an interstitial N2 molecule in amorphous In-Ga-Zn oxide (In:Ga:Zn = 1:2:1), at a site beside a void where it rests at charge 0 as an N2 molecule, with N bonded to no metal, and N bonded to no metal, Fermi level at the conduction band minimum, against N2 gas by r²SCAN (remark: a learned potential made the glass; not checked against measurements; without dispersion; one site in one model) -> formation energy in charge state 0 0.70 eV
vacant O site in amorphous In–Ga–Zn oxide (In:Ga:Zn = 5:1:3), mean value over samples by HSE06 + transition-state theory with r²SCAN prefactors (remark: a learned potential made the glass; not checked against measurements) -> Ea from an Arrhenius fit of the defect diffusivity over 100–400 °C, charge state +2 1.40 eV
MoO2Cl2 on Si(110) terminated by one H atom per surface Si atom, coverage 0.80 per nm², reacted: MoO2HCl2 (with H from the surface, on Si) by rev-vdW-DF2//r²SCAN+rVV10 (remark: not checked against measurements; other products may be lower) -> energy change on reactive adsorption of the gas-phase molecule (negative if exothermic) -0.51 eV
alpha-aluminium oxide (R-3c, No. 167), Pd-on-Al substitution, net spin moment: 1 μB for charge 0, 2 μB for charge -1 by HSE -> ε(0/-) − Ev 3.60 eV, Ec − ε(0/-) 4.51 eV
manganese replacing aluminum at a Σ5 (310)[001] symmetrical tilt boundary in CsCl-structured NiAl, areal solute density 1.29 atoms/nm² by GGA-PBEsol -> μ(Mn solute) 3.55 Bohr magnetons
TiF4 on 1 ML fcc-site H preadsorbed on Ru(0001), molecular adsorption, coverage 0.99 nm⁻² by r²SCAN+rVV10 -> deformation energy of the substrate 0.00 eV, adsorbate distortion energy 0.01 eV, interaction energy between the distorted adsorbate and distorted surface -0.34 eV, adsorption energy contribution from nonlocal vdW correlation -0.24 eV, ΔZPVE upon adsorption 0.01 eV, highest harmonic ν̃ of the adsorbate 795 1/cm
bare tungsten(110), tetrakis(dimethylamido)hafnium adsorbed on a full inhibitor layer of 1,3-diisopropylimidazol-2-ylidene (bound by IiPr → C9H15N2* + ½ H2; 1.3 per nm²), surface cell area 1.48 nm², p = 10 Pa by transition-state theory on optB88-vdW//r²SCAN+rVV10 (remark: not checked against measurements; the reference layer relaxed to a lower form; with estimated vibrations) -> log10(equilibrium coverage) of the molecularly adsorbed species at 250 °C, as a fraction of sites and with reactions neglected -4.1
amorphous SiO2 with 4.1 OH/nm², reaction [C2H2N3]* + Ru(tmm)(CO)3 → [C2H2N3]Ru(tmm)(CO)2* + CO (Ru(tmm)(CO)3 = tricarbonyl(trimethylenemethane)ruthenium) at a full inhibitor layer of 1,2,4-triazole (bound by triazole + OH* → C2H2N3* + H2O; 3.4 per nm²), in-plane cell area 1.45 nm² by r²SCAN+rVV10 (remark: not checked against measurements; one patch of a glass that a learned potential made; the slab has a lower form) -> ΔEr for forming the adsorbed products from the non-interacting reactants 0.42 eV, ΔE_rxn (separated reactants → separated products) 0.58 eV
bare (001) surface of monoclinic HfO2, surface Hf atom (bonded to 5 O, and to S of the adsorbate; 0.8 Å below the adsorbate-free surface's top heavy atom) beside reacted EtSH (split into C2H5S (on Hf) and H (on O)), adsorbate coverage of 0.95 per nm² by PBEsol ΔSCF on r²SCAN+rVV10 geometries (remark: its lab check passed, but had no case like this; the surface is metastable, as it has a lower form; other products may be lower; less sure for a transition metal in a compound) -> ΔBE(Hf 4f7/2) vs. the substrate peak -0.16 eV
the reaction CH3NH2* → CH3NH* + H* on Al-terminated Al3Ta(110) by rev-vdW-DF2 (remark: this method missed its lab check) -> reaction barrier measured from the adsorbed reactant 1.19 eV, ETS relative to the gas-phase reactant 0.10 eV
zinc-blende gallium(III) phosphide (F-43m, No. 216), Si-on-P substitution by HSE (remark: a further charge may be stable; not checked against measurements) -> highest stable charge q 0.00 e, lowest stable charge state -1 e
ZnO in the P63mc structure containing 8.8×10²⁰ antimony impurities per cubic centimeter on 2.08% of the zinc lattice positions, periodic dopant array, charge state q = 0, cell fixed to the undoped r2SCAN lattice, local symmetry 3m by r²SCAN (remark: not checked against measurements; another form is close in energy, and other methods may prefer it) -> lattice strain parallel to c on releasing the cell constraint 0.821 %, stress-free strain perpendicular to c 0.139 %, relative change in lattice parameter per unit dopant concentration 4.16 Å3, computed bandgap shift caused solely by the dopants' lattice strain -0.025 eV